Computed values

At the GGA-PBE level, Li4Ge2Se5S (P1) shows an enthalpy of mixing ΔH_mix from the Cc end members Li2GeS3 and Li2GeSe3 of 10.95 meV per atom.